* alpha-phase Al2O3 with a clean exposed (0001) plane, ordered monolayer of the amine C10H6F17N (R-NH2 → RNH2*, R = 1H,1H,2H,2H-perfluorodecyl), Γ = 2.04 molecules nm⁻², 2/cell: r2SCAN+rVV10 on rev-vdW-DF2 geometries (remark: not checked against measurements) reaction energy per molecule relative to the uncoated surface and gas-phase molecules (negative = favorable) -2.87 eV
* clean Cu(111), ordered monolayer of the carboxylic acid C11H5F17O2 (R-COOH → RCOO* + ½ H2, R = 1H,1H,2H,2H-perfluorodecyl), Γ = 3.64 molecules nm⁻², 2/cell: optB88-vdW on rev-vdW-DF2 geometries (remark: not checked against measurements) reaction energy per molecule relative to the uncoated surface and gas-phase molecules (negative = favorable) -1.84 eV
* clean Mo(110), ordered monolayer of the carboxylic acid C13H10O2 (R-COOH → RCOO* + ½ H2, R = biphenyl-4-yl), Γ = 4.09 molecules nm⁻², 2/cell: r2SCAN+rVV10 on rev-vdW-DF2 geometries (remark: not checked against measurements; a carboxylate has bent over, and binds through its carbon too) reaction energy per molecule relative to the uncoated surface and gas-phase molecules (negative = favorable) -3.08 eV
* clean W(110), ordered monolayer of the phosphonic acid C6H7O3P (R-PO(OH)2 → RPO3H* + ½ H2, R = phenyl), Γ = 4.72 molecules nm⁻², 2/cell: BEEF-vdW on rev-vdW-DF2 geometries (remark: not checked against measurements) reaction energy per molecule relative to the uncoated surface and gas-phase molecules (negative = favorable) -2.54 eV, surface work function prior to functionalisation 5.05 eV
* bare (-111) surface of the monoclinic polymorph of HfO2, ordered monolayer of the thiol C11H22S (R-SH → RS* + H*, R = undec-10-enyl, H* on a surface anion), Γ = 2.29 molecules nm⁻², 1/cell: BEEF-vdW on rev-vdW-DF2 geometries (remark: not checked against measurements) reaction energy per molecule relative to the uncoated surface and gas-phase molecules (negative = favorable) -1.72 eV
* clean TiN(100) surface, ordered monolayer of the carboxylic acid C7H6O2 (R-COOH → RCOO* + ½ H2, R = phenyl), Γ = 4.48 molecules nm⁻², 2/cell: BEEF-vdW on rev-vdW-DF2 geometries (remark: not checked against measurements) reaction energy per molecule relative to the uncoated surface and gas-phase molecules (negative = favorable) -2.29 eV, surface work function prior to functionalisation 3.14 eV